Computed values

[r2SCAN+rVV10] SiO2(101) (α-cristobalite, 4.9 single silanols/nm²), reaction O-H* + BH3 → O-BH2* + H2 (first ligand exchange), simulation cell of area 1.63 nm²: final-state B–O bond length (new bond) = 1.36 Å